We ran DFT (r2SCAN) on HfRuIrZn [Pmmm, orthorhombic] and found that its volume is 15.2 Å³/atom.
When Ba<sub>2</sub>ZnAl<sub>4</sub>Ge<sub>3</sub> [P-4m2, tetragonal] is calculated with DFT (r2SCAN), the volume is 22.7 Å³/atom.
We ran r2SCAN+rVV10 on Ba<sub>2</sub>ZnScSe<sub>5</sub> [Cmc2<sub>1</sub>, orthorhombic] and found that its volume is 27.5 Å³/atom.
We ran DFT (r2SCAN) on Tm<sub>5</sub>(BO<sub>3</sub>)<sub>2</sub>F<sub>9</sub> [C2/c, monoclinic] and found that its volume is 10.9 Å³/atom.
We ran r2SCAN+rVV10 on Y<sub>5</sub>Te<sub>2</sub> [C2/c, monoclinic] and found that its volume is 30.7 Å³/atom.
We ran DFT (r2SCAN) on RhPt<sub>5</sub>Zn<sub>4</sub> [P4/mmm, tetragonal] and found that its volume is 14.3 Å³/atom.
When Fe<sub>2</sub>Al<sub>9</sub>Si<sub>4</sub>O<sub>24</sub> [C2/m, monoclinic] is calculated with r2SCAN+U, the volume is 9.4 Å³/atom.
We ran DFT (r2SCAN) on Li<sub>4</sub>BeN<sub>2</sub> [R-3m, rhombohedral] and found that its volume is 9.2 Å³/atom.
We ran DFT (r2SCAN) on V<sub>5</sub>RhGe<sub>2</sub> [P-4m2, tetragonal] and found that its volume is 13.2 Å³/atom.
We ran DFT (r2SCAN) on Ca<sub>4</sub>Zn<sub>3</sub>Ga<sub>5</sub> [Pm, monoclinic] and found that its volume is 20.7 Å³/atom.
We ran DFT (r2SCAN) on V<sub>2</sub>IrGa [Immm, orthorhombic] and found that its volume is 13.7 Å³/atom.
We ran DFT (r2SCAN) on YCu<sub>6</sub>Al<sub>6</sub> [Immm, orthorhombic] and found that its volume is 14.3 Å³/atom.
We ran DFT (r2SCAN) on Sr<sub>5</sub>Ga<sub>6</sub> [Cmmm, orthorhombic] and found that its volume is 29.8 Å³/atom.
We ran r2SCAN+U on Li2TiV3O8 [R-3m] and found that its volume is 10.2 Å³/atom.
When BaLa3Se4 [Cmmm] is calculated with r2SCAN+rVV10, the volume is 29.7 Å³/atom.
When LaAlWO6 [P312] is calculated with DFT (r2SCAN), the volume is 12.8 Å³/atom.
When YSbO4 [P21/c] is calculated with DFT (r2SCAN), the volume is 12.5 Å³/atom.
When Na<sub>2</sub>Sr<sub>3</sub>PaSe<sub>6</sub> [C2/m, monoclinic] is calculated with r2SCAN+rVV10, the volume is 28.2 Å³/atom.
We ran r2SCAN+U on ZnFeAs2O7 [P21/c] and found that its volume is 12.3 Å³/atom.
When C30H22N2O2S4 [P-1] is calculated with r2SCAN+rVV10, the volume is 10.2 Å³/atom.
We ran DFT (r2SCAN) on LiV4Ru5 [P4/mmm] and found that its volume is 13.1 Å³/atom.
When Ho<sub>4</sub>IrIn [F-43m, cubic] is calculated with DFT (r2SCAN), the volume is 25.8 Å³/atom.
We ran r2SCAN+rVV10 on Ba<sub>2</sub>Au<sub>2</sub>Sb [C2/m, monoclinic] and found that its volume is 32.3 Å³/atom.
We ran DFT (r2SCAN) on HfTiBi [Pnma] and found that its volume is 21.5 Å³/atom.
We ran DFT (r2SCAN) on MnCoAs<sub>2</sub> [Pnnm, orthorhombic] and found that its volume is 15.5 Å³/atom.
When Cr<sub>3</sub>PdPt<sub>12</sub> [P4/mmm, tetragonal] is calculated with DFT (r2SCAN), the volume is 14.9 Å³/atom.
When Rb6VCl8 [Fm-3m] is calculated with r2SCAN+U+rVV10, the volume is 35.2 Å³/atom.
We ran DFT (r2SCAN) on BaNiPdSb2 [I-4m2] and found that its volume is 24.0 Å³/atom.
We ran r2SCAN+rVV10 on Sr2MgAs2 [Ibam] and found that its volume is 28.2 Å³/atom.
We ran DFT (r2SCAN) on Pd<sub>4</sub>AuSb [C2/m, monoclinic] and found that its volume is 16.2 Å³/atom.
We ran DFT (r2SCAN) on Ca3Sn13 [Amm2] and found that its volume is 27.5 Å³/atom.
When La<sub>3</sub>NiRh<sub>6</sub>Pt<sub>2</sub> [R-3m, rhombohedral] is calculated with DFT (r2SCAN), the volume is 18.0 Å³/atom.